chd* → cyclo[CH2CHCHCHCHCH]* + H* on Rh(111) with 7.9 CO nm⁻² preadsorbed, 1.01 nm² cell, chd: 1,3-cyclohexadiene | harmonic transition-state theory on rev-vdW-DF2 (remark: this method missed its lab check on clean surfaces' barriers; any barrier to entering the layer is left out) | decadic logarithm of the reactive sticking coefficient at 300 °C in the absence of blocking by the layer 0.0